Simulation summary

We ran EAM (force field) on Ni2Pd3Au (space group Cmmm) and found that its elastic-constant Debye temperature T$_D$ is 266.9 K.
When Ti2Ta2NbWCo2 (space group P-4m2) (1 + 1 superlattice) is calculated with DFT (PBEsol), the elastic-constant Debye temperature T$_D$ is 365.5 K.
We ran PET-OMAD-S (machine-learned potential) on LaYScGaC (space group Pmmm) (1 + 1 superlattice) and found that its elastic-constant Debye temperature T$_D$ is 355.8 K.
We ran DFT (PBEsol) on V$_2$RuPt (space group Pmmm) (1:1 superlattice) and found that its elastic-constant Debye temperature T$_D$ is 362.0 K.